HfMoSi (hafnium molybdenum silicide) (Pnma), (1 0 2) surface plane / r2SCAN meta-GGA / surface energy 2.71 J/m2
YZr4N5 (Immm), (011) surface / r2SCAN meta-GGA / surface energy 1.90 J/m2
TlLaTe₄ (thallium lanthanum telluride) (P4/nbm) / r2SCAN meta-GGA / volume 35.9 Å³/atom
Hf₄GaN₂ (hafnium gallium nitride) (P6₃/mmc), (202̄3) surface plane / r2SCAN meta-GGA / surface energy 2.09 J/m2